Calculated properties

Task: estimate the result of a mean-field microkinetic model on optB88-vdW//rev-vdW-DF2 (worse than guessing on published processes) for thermal ALD of TiSi2 on Si-terminated C54-TiSi2(111) from TiBr4, then SiH3N(CH3)2 (doses: 10 Pa for 2 s then 100 Pa for 10 s, with 5 s purges) (remark: this model missed its lab check; some by-products' volatility is assumed; saturation is unsure, as dense layers rebuild the surface; no growth of TiSi2, with solid C favoured; that may be false, as this functional puts deposition too far uphill; not yet steady).
Answer: net Si deposition per ALD cycle at 400 °C 0.090 atoms/nm² and net Ti deposition per ALD cycle at 400 °C 0.045 atoms/nm²